Simulation summary

Q: What does harmonic transition-state theory on optB88-vdW//rev-vdW-DF2 give for the reaction Ru(cymene)(chd)* → Ru(chd)* + cymene* on Ru(10-11) (chd: 1,3-cyclohexadiene, cymene: p-cymene) (remark: the same calculation in rev-vdW-DF2 missed its lab check on barriers; an adsorbate's ring lies on the surface, and has nearly left its metal; the program warned about an electronic state; the path may rise further; only an estimate, as no saddle converged)?
A: The log10 of the reverse reaction rate per site in s⁻¹ at unit coverages and 300 °C is -27.7.